Simulation summary

tetragonal HfNbSn in I4mm by PBEsol (remark: without LO-TO splitting) -> highest zone-center phonon frequency 183 cm⁻¹
monoclinic Li3Cr2MoO6 in C2/m by PBEsol (remark: doubtful) -> highest zone-centre vibration of the computed cell 599.9 cm⁻¹, largest spin moment on one atom 2.101 μB
tetragonal NbRh3Ga2 in P4/mmm by r2SCAN (remark: without LO-TO splitting) -> highest zone-center phonon frequency 243 cm⁻¹
hexagonal Rb2NaP in P63/mmc, +0.75% equibiaxial strain in (0001) by HSE06 -> calculated smallest direct gap 0.817 eV, energy relative to the unstrained cell 0.394 meV/atom, mean in-plane stress, positive in tension 0.245 GPa
rhombohedral LiAgTeBr6 in R3 by rVV10 -> volume 28.7 Å³ per atom
cubic AlPtCu4 in F-43m by MS1 -> formation energy -0.20 eV per atom
tetragonal FeRh2In in P4/mmm by TASK -> net magnetic moment 1.17 μB per atom
tetragonal YPd3Ga4 in P4/mmm by PBEsol -> lowest optical phonon at the zone centre (negative if imaginary) 63.48 cm⁻¹
tetragonal K2MoOF5 in I4mm by PBEsol -> net magnetic moment 0.11 μB per atom
trigonal Cs2CaMnBr6 in P-3m1 by MGGAC -> largest spin moment on one atom 4.581 μB
tetragonal Na2MnSnTe4 in P-4 by LDA -> net magnetic moment 0.00 μB per atom
rhombohedral LiFeZr2O6 in R3 by r2SCAN (remark: doubtful) -> mean electron effective mass 4.21 electron masses
orthorhombic MgGeAs2 (magnesium germanium arsenide) in Pna21 by PBEsol -> formation energy -0.23 eV per atom
Mg2Sc3AlO8 in R-3m by r2SCAN -> volume 11.4 Å³ per atom
tetragonal AuLiCuPSe4 in I-4, uniaxially strained by +1.5% along [001], zero transverse strain by r2SCAN (remark: without LO-TO splitting) -> highest zone-center phonon frequency 379 cm⁻¹
rhombohedral Ga3Al2N3P2 in R3m by r2SCAN+SOC -> formation energy -0.56 eV per atom
rhombohedral CaSrICl3 in R3m by PBEsol (remark: without LO-TO splitting) -> highest zone-center phonon frequency 198 cm⁻¹
orthorhombic Mg3Pd3Zn2 in Immm by mBEEF -> formation energy -0.66 eV per atom
cubic NiCu3 in Pm-3m by PBEsol -> volume 11.0 Å³ per atom
InAl2B2As5 in Imm2 by LDA -> volume 19.0 Å³ per atom
tetragonal Pd2InGa in P4/mmm by WC (remark: doubtful) -> density of states within about 0.2 eV of the Fermi level 0.420 states/eV per atom, mean Fermi velocity 6.651 10⁵ m/s
ZnGeN2 in R-3m by LDA (remark: doubtful: it includes the strain energy of another functional's geometry) -> formation energy -0.10 eV per atom
InGa3P3Sb in P3m1, at 3 GPa by PET-OMat-S (machine-learned potential) -> lowest optical phonon at the zone centre (negative if imaginary) 27.28 cm⁻¹
rhombohedral CsLi2AsBr6 in R-3 by optB88-vdW -> shear modulus (Hill average) 8.23 GPa, Young's modulus (Hill average) 21.40 GPa, elastic constant C11 35.25 GPa, elastic constant C12 12.19 GPa, elastic constant C13 9.86 GPa
rhombohedral WB2 (tungsten diboride) in R-3m by HSE06 (remark: without LO-TO splitting) -> highest zone-center phonon frequency 932 cm⁻¹
tetragonal Li2CuAsS4 in I-42m by HSE06 (remark: without LO-TO splitting) -> highest zone-center phonon frequency 408 cm⁻¹
MgB in R-3m by HSE03 -> calculated band gap 0.00 eV
rhombohedral CdAt2 in R-3m by r2SCAN+D3(BJ) -> calculated smallest direct gap 2.041 eV
tetragonal Nb3C2 in P4/mbm by r2SCAN (remark: without LO-TO splitting) -> highest zone-center phonon frequency 546 cm⁻¹
orthorhombic Zr2MoSi6 in C222 by PET-OMat-S (machine-learned potential) -> volume 15.5 Å³ per atom
monoclinic Mg2AgZn2Hg in C2/m by PET-MAD-S 1.6 (machine-learned potential) -> bulk modulus 72 GPa
hexagonal BeO (beryllium oxide) in P63/m by r2SCAN -> lattice constant a 6.398 Å, lattice constant c 2.748 Å, density 2.558 g/cm³, mean distance to the nearest neighbour 1.577 Å [expt.: BeO (P63mc): density = 3000 kg/m³ (300 K)]